Calculated properties

With DFT-PBEsol, we obtain for K2O9Si4 (space group P-1, triclinic) (-0.8% uniaxial strain along [100]) an a-axis lattice constant of 4.928 Å, a length of lattice vector b of 8.418 Å, a lattice constant c of 12.26 Å, a ρ of 2.322 g/cm^3, an average nearest-neighbor distance ⟨dNN⟩ of 1.749 Å and a shortest center-to-vertex distance in the K coordination polyhedron of 2.652 Å. Experiment gives unstrained K2O9Si4 (phase not stated) a density of 2.335 g/cm³.